DFT results

crystal, case, theory, remark, result
non-crystalline InGaZnO4, "H atom (neighbours Ga at 2.09 Å (which has 3 O); nearest O at 2.67 and 2.75 Å; H at 0.774 Å) at an O vacancy holding two H (charge +1; as H2; the missing O was bonded to 2 In and 1 Ga; nearest metals In at 2.1 Å, Ga at 2.3 Å, In at 3.0 Å, Ga at 3.7 Å and Ga at 3.8 Å)", r²SCAN, a learned potential made the glass; it may ionize in a larger cell; this form is never the stable one in HSE06, net s spin on the atom (in its PAW sphere) -0.002 electrons
amorphous In-Ga-Zn-O (In:Ga:Zn = 1:3:2), "Zn atom (neighbours O at 1.92, 1.94 and 2.21 Å; H at 1.65 Å; nearest metal Zn at 2.93 Å; 1.65 Å from the defect) at an O vacancy holding one H (charge 0; as H on metal; the missing O was bonded to 1 In, 1 Ga and 1 Zn; nearest metals Zn at 1.9 Å, In at 2.2 Å, Ga at 2.9 Å, Zn at 3.3 Å and Zn at 3.7 Å)", LAK on r2SCAN geometries, a learned potential made the glass; this form is never the stable one in HSE06, net s spin on the atom (in its PAW sphere) 0.015 electrons; net p spin on the atom (in its PAW sphere) 0.016 electrons; net d spin on the atom (in its PAW sphere) 0.004 electrons
amorphous In-Ga-Zn-O (In:Ga:Zn = 1:2:1), "In atom (neighbours O at 2.07, 2.10, 2.19, 2.20 and 2.28 Å; nearest metal Ga at 2.96 Å; 4.21 Å from the defect) at an O vacancy (charge +1; the missing O was bonded to 2 Ga and 1 Zn; nearest metals Ga at 1.9 Å, Zn at 1.9 Å, Ga at 1.9 Å, Ga at 3.1 Å and Ga at 3.3 Å)", HSE06 on r2SCAN geometries, a learned potential made the glass; the structure isn't a minimum in HSE06; this form is never the stable one in HSE06, net s spin on the atom (in its PAW sphere) 0.001 electrons; net p spin on the atom (in its PAW sphere) 0.000 electrons; net d spin on the atom (in its PAW sphere) 0.000 electrons